Calculated properties

amorphous InGaZnO4 with 6.9 OH per nm², surface Ga atom (bonded to 4 O, and to O of the adsorbate; 2.6 Å below the adsorbate-free surface's top heavy atom) beside intact adsorbed H2O, coverage 0.86 per nm² by r2SCAN+rVV10 (remark: one small patch, and a learned potential made the glass; the surface is metastable, as it has a lower form) => shortest Ga–O bond 1.85 Å, Ga-O bond length (max) 1.93 Å, Ga(surface)-O(adsorbate) bond distance 2.19 Å